Li<sub>2</sub>PtF<sub>6</sub> (lithium hexafluoroplatinate(IV)) (P4<sub>2</sub>/mnm), +1% (001) biaxial strain | DFT-PBEsol (remark: doubtful) | conduction-band effective mass 2.23 m_e